Computed values

[HSE06] 4H-SiC (P63mc), interstitial Ni, 4H polytype, charge +1, spin 1/2, about Cs symmetry, nucleus: C with 4 Si at 1.85 to 2.06 Å and 1 Ni at 1.90 Å, 1.9 Å from the atom with the most spin: ¹³C hyperfine tensor eigenvalue with the smallest absolute value = 2.55 MHz, principal ¹³C hyperfine coupling constant of intermediate magnitude = -2.66 MHz, principal ¹³C hyperfine coupling constant of largest magnitude = 43.9 MHz, core-polarization contribution to the ¹³C isotropic hyperfine coupling constant = -17.9 MHz
[RPBE//rev-vdW-DF2] reaction Ru(Cp)* → Ru(cyclo[CCHCHCHCH])* + H* on Ru(10-15) (remark: this method puts whole depositions too far uphill): energy of reaction with all species adsorbed separately = 0.25 eV
[HSE06 on r2SCAN geometries] a-InGaZnO4 model prepared by cooling at 3 K/ps, O atom (bonded to 1 In and 3 Ga at 1.91 to 2.30 Å), defect-free, quenched sample 7 (remark: such values missed their lab check; a learned potential made the glass): oxygen-17 quadrupolar coupling C_Q = 2.79 MHz
[r²SCAN] interstitial oxygen in amorphous indium gallium zinc oxide (In:Ga:Zn = 1:3:2), at a site where it rests at charge 0 as a peroxide ion, with O bonded to Ga at 1.87 Å, Zn at 2.03 Å, and O bonded to Zn at 2.13 Å, In at 2.20 Å (remark: a learned potential made the glass; not checked against measurements, and a related check on crystals missed; a single hole may be bound too weakly; one site in one model): (2−/−) double acceptor level below the conduction band = 1.12 eV, (2−/−) double acceptor level above the valence band = 0.51 eV
[RPBE] interstitial P at the Σ7 (321)[-111] symmetric tilt grain boundary in bcc W, one P atom per 0.38 nm² of boundary, pulled along its normal at 0 K with the lateral lattice held, 60-site bicrystal 5.5 Å across at its narrowest with boundaries 13 Å apart (remark: not checked against measurements; too small to tell from the scatter between runs): relative change in theoretical tensile strength from the clean GB = -4.2 %
[r²SCAN] amorphous oxide of In and Zn in the atomic ratio 1:3, Zn atom (bonded to 4 O; 3.82 Å from the defect) at interstitial H (charge -1; as H on metal; nearest metals Zn at 1.7 Å, In at 1.9 Å, Zn at 2.6 Å, Zn at 2.8 Å and Zn at 3.2 Å) (remark: such values missed their lab check; a learned potential made the glass; usually not the lowest form at this charge): ⁶⁷Zn NQCC (C_Q) = 33.0 MHz, electric-field-gradient (EFG) asymmetry η = 0.27
[r²SCAN] 10:1:1 amorphous In-Ga-Zn oxide (In:Ga:Zn atomic ratio) (remark: a learned potential made the glass): share of linked metal-oxygen polyhedra that share a corner = 69 %, share of linked metal-oxygen polyhedra that share an edge = 31 %, share of linked metal-oxygen polyhedra that share a face = 0 %
[HSE06] interstitial oxygen in amorphous indium gallium zinc oxide (In:Ga:Zn = 3:2:1), at a site where it rests at charge 0 as a peroxide ion, with O bonded to In at 2.12 Å, In at 2.18 Å, and O bonded to In at 2.19 Å, In at 2.25 Å, Fermi level at the conduction band minimum, against ½O2 (remark: a learned potential made the glass; not checked against measurements, and a related check on crystals missed; one site in one model): ΔE_f (charge 0) = 0.64 eV, ΔE_f (charge -2) = -0.55 eV